First-principles data

transition-state theory on r2SCAN+rVV10 run on non-crystalline HfO2 with 6.7 surface OH groups per square nanometer, reaction [C4H9S]* + MoCl5 → Cl* + [C4H9S]MoCl4 at a full inhibitor layer of butanethiol (bound by BuSH + OH* → C4H9S* + H2O; 3.3 per nm²), less one molecule per cell,, 10 Pa gas pressure, 1.19 nm² cell (remark: not checked against measurements; from a constrained structure, not a true saddle; in the adsorbed product the ligand only bridges to the surface; one patch of a glass that a learned potential made; the products lie above the transition state; with estimated vibrations) finished: log10 of the site-normalized net reaction rate in s⁻¹ at 250 °C, with competing channels neglected = 4.1, log10 of the site-normalized net reaction rate in s⁻¹ at 400 °C, with competing channels neglected = 4.1, log10 of the site-normalized net reaction rate in s⁻¹ at 550 °C, with competing channels neglected = 4.0
rev-vdW-DF2 on r2SCAN+rVV10 geometries run on a-SiO2, one Ne atom, lowest-energy solute site in one amorphous cell, centred 2.87 Å from the nearest atom of the solute-free host, minimum solute–host separation r(Ne–O) = 2.88 Å (remark: not checked against measurements; a learned potential made the glass) finished: solution energy (relative to the free gas, negative if bound) = -0.08 eV
ωB97M-V//ωB97X-D3(BJ) run on gas-phase dissociation SeH(OtBu)⁻ → SeH⁻ + OtBu (remark: not checked against measurements) finished: energy change on dissociation at 0 K = 0.70 eV
hybrid DFT (HSE06) run on one added water molecule (whole or as two hydroxyls) in amorphous Ga-Zn oxide (Ga:Zn = 1:5), at a site beside a void where it rests at charge 0 as two hydroxyls, with O bonded to Zn at 1.95 Å, Zn at 1.96 Å, and O bonded to Zn at 2.02 Å, Ga at 2.05 Å, Zn at 2.06 Å, Fermi level at the conduction band minimum, against water vapour (remark: a learned potential made the glass; not checked against measurements, and a related check on crystals missed; without dispersion; one site in one model) finished: E^f (q = 0) = -1.30 eV